Mn3SnBi2 (P63/mmc) by r2SCAN => density 8.40 g/cm³, energy above competing phases 23 meV/atom, cohesive energy 2.94 eV/atom, states at Fermi level 0.31 per eV per atom
tetragonal MnPa2O6 (P4_2/mnm) by r²SCAN+U => density 7.76 g/cm³, energy above competing phases -24 meV/atom
hexagonal Re2RuB2 (P6_3/mmc), non-spin-polarized by r2SCAN => density 14.68 g/cm³, cohesive energy 7.02 eV/atom, states at Fermi level 0.42 per eV per atom
rhombohedral Tm3Au4 (R-3) by PBE => density 14.08 g/cm³, energy above competing phases 14 meV/atom, states at Fermi level 0.49 per eV per atom
monoclinic Lu2Co2AlSi3 (Cm) by r2SCAN => density 7.91 g/cm³, energy above competing phases 48 meV/atom, cohesive energy 5.13 eV/atom, states at Fermi level 0.23 per eV per atom
tetragonal BaZnSb2 (I4/mmm) by PBE => density 6.04 g/cm³, energy above competing phases 6 meV/atom, cohesive energy 2.71 eV/atom, states at Fermi level 0.18 per eV per atom [observed: density 6.12 g/cm³ (SrZnBi2 type, single crystal, X-ray density, X-ray diffraction)]
triclinic chloryl fluoride (P1) by r²SCAN+rVV10 => density 2.23 g/cm³, energy above competing phases 12 meV/atom, cohesive energy 2.27 eV/atom
tetragonal AgCuFe2Te4 (I-42m) by r2SCAN => density 6.06 g/cm³, energy above competing phases 16 meV/atom, cohesive energy 3.26 eV/atom
monoclinic silver(I) carbonate by r²SCAN+rVV10 => density 6.32 g/cm³, energy above competing phases -85 meV/atom, cohesive energy 4.64 eV/atom [observed: density 6077 kg/m³, or 6.077 g/cm³ (298 K)]
cubic Lu4Co3 (I-43d) by r2SCAN => density 10.95 g/cm³, energy above competing phases 238 meV/atom, cohesive energy 4.44 eV/atom, states at Fermi level 0.67 per eV per atom
hexagonal NaCu2W2Cl9 (P-6) by r2SCAN => density 4.26 g/cm³, energy above competing phases 70 meV/atom, cohesive energy 3.60 eV/atom
monoclinic Ni2(OH)3Br (P2_1/m) by PBE => density 3.83 g/cm³, energy above competing phases 81 meV/atom, cohesive energy 3.80 eV/atom
Er3Ir11B4 (Cmmm) by PBE => density 16.58 g/cm³, energy above competing phases 22 meV/atom, states at Fermi level 0.45 per eV per atom
tetragonal CsMn4AsN2 (P4/mmm) by r2SCAN => density 5.43 g/cm³, energy above competing phases 194 meV/atom, cohesive energy 3.67 eV/atom, states at Fermi level 0.03 per eV per atom
orthorhombic PbCuO2 (Imma) by r2SCAN => density 8.87 g/cm³, energy above competing phases 37 meV/atom, cohesive energy 4.07 eV/atom
tetragonal LiNdPb6 (P4/mmm) by r2SCAN => density 10.10 g/cm³, energy above competing phases 3 meV/atom, states at Fermi level 0.33 per eV per atom
orthorhombic Ba2VO3N (Pnma) by r2SCAN => density 5.29 g/cm³, energy above competing phases -61 meV/atom, cohesive energy 5.79 eV/atom
YMn4Au3 (P4/mmm) by r2SCAN => density 10.64 g/cm³, energy above competing phases 55 meV/atom, cohesive energy 3.86 eV/atom, states at Fermi level 0.38 per eV per atom
orthorhombic Tl4(CO3)Cl2 (Pmm2) by r²SCAN+rVV10 => density 7.07 g/cm³, cohesive energy 4.03 eV/atom
hexagonal BaReO3 (P6_3/mmc) by r2SCAN => density 8.90 g/cm³, energy above competing phases 45 meV/atom, cohesive energy 5.88 eV/atom
tetragonal caesium chloride (I4/mmm) by PBE => density 2.05 g/cm³, energy above competing phases 50 meV/atom, cohesive energy 3.03 eV/atom [observed: CsCl (Pm-3m): cohesive energy 3.23 eV per atom; CsCl (cubic, Pm-3m): density 3.97 g/cm³]
tetragonal RbZnSb2 (P4/nmm) by r²SCAN+rVV10 => density 5.17 g/cm³, energy above competing phases 54 meV/atom, cohesive energy 2.34 eV/atom, states at Fermi level 0.29 per eV per atom
Na2U3F12 (P3) by PBEsol => density 6.88 g/cm³, states at Fermi level 0.95 per eV per atom
ZrIBr (R3m) by r²SCAN+D4 => density 5.80 g/cm³, energy above competing phases 41 meV/atom